First-principles data

Crystal; Symmetry; Case; Method; Remark; Result
NaFeF3; Cmcm; spins alternating (110) planes; PBE0; -; calculated VBM–CBM gap 4.46 eV
BiSbS3; -; nanosheet; HSE06@PBE; doubtful; CBM depth below vacuum 5.09 eV
WC-type NbN; -; -2.4% biaxial strain parallel to (0001), zero out-of-plane strain; DFT (PBE); -; lowest q = 0 optical phonon frequency ν_opt (minus sign if imaginary) 542.9 1/cm
hexagonal ordered InSe0.5S0.5; P-6m2; -; SevenNet-0+D3(BJ) (machine-learned potential); -; K0 36 GPa